According to PBE+U, orthorhombic FeZn$_{3}$Cr$_{8}$O$_{16}$ (space group Pmm2) has a maximum local spin moment of 3.720 Bohr magnetons.
According to PET-MAD-S 1.6 (machine-learned potential), trigonal Ag$_{2}$CuIn (space group P3m1) (biaxial ε$_{∥}$ = +1.5%, (0001) plane) has a mean atomic volume of 17.7 Å3/atom.
At the PBEsol level, hexagonal Mn$_{2}$OTe (space group P$\bar{6}$m2) (remark: doubtful) shows an electronic DOS in a window of about ±0.2 eV centered on the Fermi energy of 0.341 states/eV per atom.
At the PBE level, trigonal MgZn$_{2}$Se$_{3}$ (space group P3m1) shows a ΔE$_{f}$ of -0.88 eV per atom.
At the PBE+D3(BJ) level, rhombohedral Al$_{2}$Se$_{2}$Te (space group R3m) shows a theoretical density of 4.965 g/cc, a mean nearest-neighbour distance of 2.596 Å, an a-axis length of 3.732 Å and a mean Al-site bond distance (CN = 6) of 2.658 Å.
At the HSE06@PBE level, monoclinic BiGaO$_{3}$ (space group C2/m) ([001] axis strained uniaxially by +0.8%) shows a calculated bandgap of 2.66 eV.
According to MEAM (force field), B2 NiMn (space group Pm-3m) (+2% biaxial strain in the (001) plane) has a lowest ω$_{opt}$(Γ) (< 0 if imaginary) of 294.3 cm⁻¹.
According to PBEsol, orthorhombic CuSbF$_{4}$ (space group Cmmm) (at p = 8 GPa) (remark: doubtful) has an electronic DOS in a window of about ±0.2 eV centered on the Fermi energy of 0.472 states/eV per atom.
At the PBE+D3(BJ) level, In4Te2SeS (space group Cm) shows an a-axis length of 17.13 Å, a lattice constant b of 4.158 Å, a c-axis length of 7.113 Å, a theoretical density of 5.434 g/cc, a mean nearest-neighbour distance of 2.670 Å and a conventional unit-cell parameter β of 95.26 °.
According to PBE, tetragonal Ba$_{2}$BiNbO$_{6}$ (space group P4/mmm) (at p = 8 GPa) has a dilatation ΔV/V of -5.820 %.
At the LDA level, trigonal CdMnTe$_{2}$ (space group P$\bar{3}$m1) shows an electronic DOS in a window of about ±0.2 eV centered on the Fermi energy of 0.361 states/eV per atom, a ⟨v$_{F}$⟩ of 4.091 10⁵ m/s, a spin polarization P close to the Fermi level of 0.86 % and a maximum local spin moment of 4.499 Bohr magnetons.
According to PET-OMat-S (machine-learned potential), delafossite LuAgO$_{2}$ (space group R$\bar{3}$m) (remark: without LO-TO splitting) has a highest optical phonon frequency at Γ of 599 cm⁻¹.
According to RPBE+U, rhombohedral CrSnO$_{3}$ (space group R3) (remark: not the ground state) has a net magnetic moment μ of 0.00 μB/atom.
At the HSE06 level, a two-dimensional (2D) nanosheet of Y$_{2}$Te$_{2}$S (at the lattice parameters of Bi$_{2}$Te$_{2}$S) shows a calculated smallest direct gap of 2.276 eV.
According to PET-OMat-S (machine-learned potential), CuNiAuZn (space group F-43m) has a ΔE$_{f}$ of -0.07 eV per atom.
At the optB88-vdW level, matlockite-type BaFBr (space group P4/nmm) shows a lowest ω$_{opt}$(Γ) (< 0 if imaginary) of 74.19 cm⁻¹.
At the LDA level, monoclinic HfRuN (space group Pm) (at the lattice parameters of HfZrN) (remark: doubtful: a control may not isolate what it is meant to, or may not be quite as described) shows an electronic DOS in a window of about ±0.4 eV centered on the Fermi energy of 0.589 states/eV per atom.
At the PBE+D3(BJ) level, orthorhombic ordered Mo$_{0.75}$W$_{0.25}$S$_{2}$ (space group Imm2) shows a mean atomic volume of 17.3 Å3/atom.
According to PBEsol, hexagonal Li$_{6}$CS (space group P$\bar{6}$m2) (biaxial ε$_{∥}$ = +1.5%, (0001) plane) has an electronic DOS in a window of about ±0.2 eV centered on the Fermi energy of 0.101 states/eV per atom.
According to PBEsol, double perovskite Cs$_{2}$NaScCl$_{6}$ (space group Fm$\bar{3}$m) has a mean atomic volume of 28.2 Å3/atom.
At the PBEsol level, InGaN2 (space group P-4m2) (+3% uniaxial strain along [001]) shows a mean lateral strain ε$_{lat}$ of -1.096 %.
According to PBEsol, trigonal Sn$_{3}$Se$_{2}$Te (space group P$\bar{3}$m1) (biaxial ε$_{∥}$ = -0.75%, (0001) plane) has a mean atomic volume of 27.5 Å3/atom.
At the SCAN level, cubic Zn$_{3}$As$_{2}$ (space group Pn$\bar{3}$m) shows an electronic DOS in a window of about ±0.2 eV centered on the Fermi energy of 0.148 states/eV per atom.
According to PW91, cubic MgIn$_{2}$Se$_{4}$ (space group Fd$\bar{3}$m) (remark: doubtful: it includes the strain energy of another functional's geometry) has a ΔE$_{f}$ of -0.77 eV per atom.